Simulation summary

Crystal & System & Theory & Remark & Result \\
\hline
amorphous oxide of In and Ga in the atomic ratio 1:5 & Ga atom (bonded to 4 O; 3.88 Å from the defect) at an O vacancy holding two H (charge +2; as one H on metal and a hydroxyl; the missing O was bonded to 3 Ga; nearest metals Ga at 1.9 Å, Ga at 1.9 Å, Ga at 3.1 Å, Ga at 3.8 Å and Ga at 3.9 Å) & HSE06 on r²SCAN geometries & such values missed their lab check; a learned potential made the glass & nuclear quadrupole coupling constant C_Q of ⁷¹Ga 23.4 MHz \\
amorphous oxide of Ga and Zn in the atomic ratio 5:1 & Ga atom (bonded to 4 O; 3.16 Å from the defect) at an O vacancy (charge 0; the missing O was bonded to 2 Ga and 1 Zn; nearest metals Ga at 1.6 Å, Ga at 1.6 Å, Zn at 2.3 Å, Ga at 2.9 Å and Ga at 3.2 Å) & HSE06 on r²SCAN geometries & such values missed their lab check; a learned potential made the glass & nuclear quadrupole coupling constant C_Q of ⁷¹Ga -11.5 MHz \\
amorphous oxide of In and Ga in the atomic ratio 1:2 & Ga atom (bonded to 5 O at 1.89 to 2.13 Å), quenched, defect-free, sample ID 5 & LAK on r²SCAN geometries & such values missed their lab check; a learned potential made the glass & nuclear quadrupole coupling constant C_Q of ⁷¹Ga -14.0 MHz \\
amorphous Ga2O3 (a-Ga2O3) & Ga atom (bonded to 5 O; 2.85 Å from the defect) at interstitial H (charge -1; as a hydroxyl; nearest metals Ga at 2.4 Å, Ga at 2.4 Å, Ga at 2.6 Å, Ga at 2.6 Å and Ga at 2.6 Å) & HSE06 on r²SCAN geometries & such values missed their lab check; a learned potential made the glass; metals trap two of the electrons; includes a lasting rearrangement of the glass; the sign means little, as η is near 1 & nuclear quadrupole coupling constant C_Q of ⁷¹Ga 8.7 MHz \\
amorphous indium gallium zinc oxide with an atomic ratio of In:Ga:Zn = 3:2:1 & Ga atom (bonded to 5 O at 1.86 to 1.98 Å), quenched, defect-free, sample ID 7 & r²SCAN with semicore states & such values missed their lab check; a learned potential made the glass; the sign means little, as η is near 1 & nuclear quadrupole coupling constant C_Q of ⁷¹Ga 9.5 MHz \\
amorphous Ga-Zn oxide (Ga:Zn = 2:1) & Ga atom (bonded to 4 O at 1.79 to 1.87 Å) (the lower in coupling of 2 such), defect-free, quenched sample 4 & LAK on r²SCAN geometries & such values missed their lab check; a learned potential made the glass & nuclear quadrupole coupling constant C_Q of ⁷¹Ga 11.5 MHz \\
amorphous oxide of Ga and Zn in the atomic ratio 1:1 & Ga atom (bonded to 4 O; 3.97 Å from the defect) at interstitial H (charge +1; as a hydroxyl; nearest metals Ga at 2.4 Å, Zn at 2.6 Å, Zn at 2.6 Å, Ga at 2.6 Å and Zn at 2.7 Å) & LAK on r²SCAN geometries & such values missed their lab check; a learned potential made the glass & nuclear quadrupole coupling constant C_Q of ⁷¹Ga -6.0 MHz \\
amorphous Ga-Zn oxide (Ga:Zn = 1:2) & Ga atom (bonded to 5 O; 3.25 Å from the defect) at an O vacancy holding one H (charge +1; as H on metal; the missing O was bonded to 1 Ga and 2 Zn; nearest metals Ga at 1.7 Å, Zn at 1.9 Å, Zn at 3.3 Å, Zn at 3.3 Å and Ga at 3.3 Å) & DFT-r2SCAN & such values missed their lab check; a learned potential made the glass; the sign means little, as η is near 1 & nuclear quadrupole coupling constant C_Q of ⁷¹Ga -26.6 MHz; EFG tensor asymmetry 0.94 \\